With r²SCAN+rVV10, we obtain for the reaction B-C + H2 → B-H + H-C of one molecule with one B-C bond in a-SiBCN (8 at.% H, Si₂₈B₂₄N₅₄C₈H₁₀ supercell) (at one 1.57 Å bond picked as typical, with the attacked B bonded to 2 N and 1 C, and the leaving C to 2 B and 2 Si at angles of 108°, 113° and 114° to the bond, with the molecule beside it, before it reacts) (remark: the glass is a bond-switching model) a distance between the attacked B and the leaving C of 1.57 Å, a distance from the molecule-derived attacking H to the attacked B site of 2.47 Å, a distance of the transferred hydrogen from the incoming molecule's attacking hydrogen of 0.75 Å and an internuclear distance r from the migrating H to the leaving-group C of 3.14 Å.